Calculated properties

Q: What does r²SCAN give for rhombohedral AlBiO3 (R-3, #148)?
A: The volume is 15 Å³ per atom.

Task: estimate the GGA-PBEsol result for hexagonal Ti2Fe3Ga (P6_3/mmc, #194) (remark: doubtful).
Answer: net magnetic moment 0.6 μB per atom

Task: estimate the HSE06@PBE result for the (010) surface plane of orthorhombic zinc chloride (7.8 Å film).
Answer: ionization potential 8.6 eV

Task: estimate the EAM (force field) result for the (11-20) surface plane of trigonal AgCu (P3m1, #156) (4.1 Å film).
Answer: surface energy 1.2 J/m²

Q: What does LAK give for the (100) surface of FeB2 (Pnma) (9.6 Å film)?
A: The work function is 5.1 eV.

Q: What does EAM (force field) give for orthorhombic PtAgCu2 (Pmm2, #25)?
A: The volume is 14 Å³ per atom.

Q: What does r²SCAN give for substitutional Mo on the Zr site in monoclinic zirconium disilicide (ZrSi2) (C2/c, #15) (1 in 10)?
A: The density of states within about 0.4 eV of the Fermi level is 0.304 states/eV per atom.

Q: What does GGA-PBE give for tetragonal Fe2CoNi (P4/mmm, #123)?
A: The volume is 11 Å³ per atom.

Task: estimate the LDA result for the (010) surface of Ge5Si3C2 (Cm) (3.7 Å film).
Answer: ionization potential 5.0 eV

Q: What does GGA-PBE give for a sheet of FeCl2 (R-3m) (1 layer)?
A: The density of states within about 0.2 eV of the Fermi level is 0.846 states/eV per atom, the spin polarisation near the Fermi level is -100 % and the largest spin moment on one atom is 3.409 μB.

Task: estimate the PET-OMAD-S (machine-learned potential) result for a neutral Ta-on-Nb antisite in orthorhombic HfTa2NbC4 (Cmmm, #65) (32-atom cell, from the pure elements).
Answer: formation energy -0.2 eV

Task: estimate the vdW-DF-cx result for trigonal HfSSe (P3m1, #156) (under +1% of biaxial strain in the (0001) plane).
Answer: calculated widest gap near the Fermi level 0.671 eV and calculated gap between filled and empty levels 0.671 eV